First-principles data

DD-RSH-CAM predicts that interstitial Co (Co_i) in molybdenite (molybdenum(IV) sulfide) (P6_3/mmc) has a closest cobalt–sulfur distance, charge state +2 of 2.21 Å, a closest cobalt–sulfur distance, charge state +1 of 2.17 Å, a closest cobalt–sulfur distance, charge state 0 of 2.18 Å and a closest cobalt–sulfur distance, charge state -1 of 2.22 Å.